Calculated properties

r2SCAN on r2SCAN+rVV10 geometries predicts that a Hf atom (in C6H17HfN2O; bonded to O and 2 N, and to 3 O of the surface) of the adsorbed product of the step O-Hf(NEtMe)3* + H2O → O-Hf(NEtMe)2(OH)* + HNEtMe (earlier: Hf(NEtMe)4 binds at O-H and loses NEtMe as HNEtMe) on amorphous HfO2 surface at a coverage of 6.7 OH per nm² (coverage 0.84 per nm²) (remark: one small patch, and a learned potential made the glass; the product may have lower forms) has a Bader charge of Hf (ground state) of 2.51 e, a Bader charge of Hf (with the core hole, counting its charge) of 2.59 e and an adsorbate's gain of Bader electrons with the core hole (which overstates the charge transfer) of 0.29.
DFT (r2SCAN) predicts that cleavage along the (100) plane of tetragonal SiO2 (space group No. 136) (rutile-type structure) (remark: this method missed its lab check; leaves out plastic flow and lattice trapping) has a Griffith mode-I fracture toughness (lowest over the crack front's directions) of 1.13 MPa m^0.5 and a Griffith mode-I fracture toughness (highest over the crack front's directions) of 1.15 MPa m^0.5.